Computed values

[r2SCAN] InGaZnO₄ with an amorphous structure, O atom (bonded to 1 In, 2 Ga and 1 Zn; to 1 In, 1 Ga and 1 Zn without the defect; 2.64 Å from the defect) at interstitial H (charge -1; as H on metal; nearest metals Ga at 1.5 Å, Zn at 2.3 Å, Ga at 2.5 Å, Ga at 2.9 Å and Zn at 3.0 Å) (remark: not checked against measurements; a learned potential made the glass; the structure isn't a minimum in HSE06; usually not the lowest form at this charge; without the cell's charged background, about 0.2 eV higher per unit of positive charge; with the core hole its sign may differ): initial-state O 1s binding-energy shift (relative to its element's mean in the defect-free film) = -0.10 eV, initial-state O 1s binding-energy shift (relative to the same atom without the defect) = -0.10 eV